{"formula": "B1 ZrN", "case": "In on the Zr site (In_Zr), 1 of 16 replaced", "xc": "SevenNet-0 (machine-learned potential)", "energy of substitution [eV]": 4.96}
{"formula": "GeSe₂", "sg": "I4̄2d", "case": "Sc on the Ge site (Sc_Ge), 1 of 10 replaced", "xc": "DFT-LDA", "remark": "doubtful: it includes the strain energy of another functional's geometry", "energy of substitution [eV]": -1.60}
{"formula": "ordered Si₀.₅Ge₀.₅", "sg": "R3", "case": "Al on the Ge site (Al_Ge) (next to 2 Ge and 2 Si), 1 of 16 replaced", "xc": "MACE-MPA-0 (machine-learned potential)", "energy of substitution [eV]": 0.06}
{"formula": "InGa₅Al₂N₈", "sg": "P4̄m2", "case": "Si on the N site (Si_N) (next to 1 Al and 3 Ga), 1 of 16 replaced", "xc": "PET-OMat-S (machine-learned potential)", "energy of substitution [eV]": 4.98}